DFT (r2SCAN) gives a Zn atom (bonded to 5 O; to 4 O without the defect; 3.41 Å from the defect) at an O vacancy (charge +2; the missing O was bonded to 2 In and 2 Zn; nearest metals Zn at 2.2 Å, In at 2.3 Å, In at 2.4 Å, Zn at 2.5 Å and Zn at 3.4 Å) in amorphous InGaZnO4 (remark: not checked against measurements; a learned potential made the glass; without the cell's charged background, about 0.2 eV higher per unit of positive charge; with the core hole its sign may differ) a Zn 1s BE shift (initial state only) vs. mean Zn BE of the defect-free film of -0.03 eV and a Zn 1s BE shift (initial state only, same atom, defective minus pristine) of 0.25 eV.